| formula | case | method | remark | bond angle θ(Si-H-Ge) [°] |
|---|---|---|---|---|
| diamond cubic Si | substitutional germanium atom neighboring hydrogen in an interstitial position (Ge(Si)–H(i)), charge +1, nearly C3v symmetry, atom: the defect's H, with 1 Si and 1 Ge as neighbours | r²SCAN | the structure may be metastable in r2SCAN | 178 |